Simulation summary

- SiO$_2$(001) (P4$_1$2$_1$2) on a Mo(100) substrate: r²SCAN+rVV10 (remark: this method missed its lab check) film material's bulk k-value (static, out-of-plane) 3.85, optical permittivity ε$_{opt}$ of the film material (bulk crystal, along the film normal) 2.24
- Si$_2$CN$_4$(100) on a Rh(111) substrate: r²SCAN+rVV10 (remark: this method missed its lab check) film material's bulk k-value (static, out-of-plane) 5.17, optical permittivity ε$_{opt}$ of the film material (bulk crystal, along the film normal) 2.85